[HSE06-D3(BJ)//r2SCAN+rVV10] H-terminated Si(111) (one H per surface Si atom), reaction Si-H* + MgCp2 → Si-Mg(C5H5)* + CpH (ligand exchange on a hydrogen-ended surface), 1.15 nm² surface cell (remark: not checked against measurements): adsorption energy prior to reaction (negative values indicate binding) = -0.49 eV, reaction energy with reactants and products at infinite separation = 0.41 eV, reaction energy ΔE from non-interacting reactants to adsorbed products, desorption not included = -0.04 eV, desorption energy of the gas-phase product = 0.45 eV